compound & space group & case & theory & largest long-lived d-shell local moment in the paramagnetic state [μB] & maximum equal-time d-shell moment [μB] \\
\hline
tetragonal Sr$_2$Cr$_2$OTe$_2$F$_2$ & I4/mmm, #139 & at 12 GPa & PBEsol+DMFT & 3.807 & 3.937 \\